Computed values

ZrNb4Mo5 in P4/mmm | DFT (r2SCAN) | E_form: -0.08 eV/atom